DFT (r2SCAN) run on tetragonal Y5Zn3 in P4/mmm, #123 finished: calculated energy gap = 0.0 eV
r²SCAN+U run on trigonal KBaMoF6 in P-31c, #163 finished: calculated energy gap = 4.3 eV